- orthorhombic Ti3AuC [#63], Ti_Au^×, 30 atoms per supercell, pure elements as reference: SOGGA11 (remark: doubtful: it includes the strain energy of another functional's geometry) E_f 2.01 eV
- monoclinic Y4SnPTe2 [#10], P_Te^× (site 2 of 2), 32-atom supercell: r2SCAN+SOC DOS near EF (about ±0.4 eV) 0.272 states/eV per atom
- tetragonal BaRuP [#129], (100) surface, 8.1 Å thick: HSE06 (remark: doubtful: it includes the strain energy of another functional's geometry) surface energy 1.02 J m-2
- rhombohedral Pt3Au [#166], C_i^×, 36-atom simulation cell, Pt-rich chemical potentials: PBEsol (remark: doubtful: it relaxed to a cell whose proportions differ from the given one's by over 8%) E_f 1.72 eV
- tetragonal Sc5HfCu4 [#123], Ta_Hf, 1 of 4 replaced: rev-vdW-DF2 (remark: doubtful: it includes the strain energy of another functional's geometry) substitution energy E_sub 0.49 eV
- hexagonal La3NiSn [#194], (10-10) surface, 6.4 Å thick: HSE06 calculated electronic band gap 0.00 eV
- monoclinic Ba4MgAgSn4 [#8]: PET-OMat-S (machine-learned potential) formation energy -0.58 eV atom⁻¹
- Mg6Y2Zr [P6/mmm], neutral H interstitial, 27-atom cell: r2SCAN DOS near EF (about ±0.4 eV) 0.765 states/eV per atom